{"compound": "monoclinic tantalum telluride Ta2Te3", "space_group": "C2/m, No. 12", "system": "-1% uniaxial deformation along [010]", "method": "r²SCAN+D3(BJ)", "longest Te bond length in the first coordination shell [angstrom]": 2.885, "mean lateral strain ε_lat [%]": 0.240}